Calculated properties

| crystal | symmetry | method | states at the Fermi level per eV per atom of its element (Hf 5d) | states at the Fermi level per eV per atom of its element (V 3d) | states at the Fermi level per eV per atom of its element (Au 5d) | states at the Fermi level per eV per atom of its element (N 2p) |
|---|---|---|---|---|---|---|
| Hf$_2$VAuN | P4/mmm | DFT-r2SCAN | 0.49 | 0.35 | 0.12 | 0.033 |